Formula	Symmetry	Method	Remark	Mean bond length at the W site for 2-fold coordination [Å]
molybdenum tungsten nitride (MoWN)	Pmmn, #59	r2SCAN	-	2.114
WO₂Cl₂ (tungsten(VI) dichloride dioxide)	Pmc2₁, #26	r²SCAN+rVV10	doubtful	1.760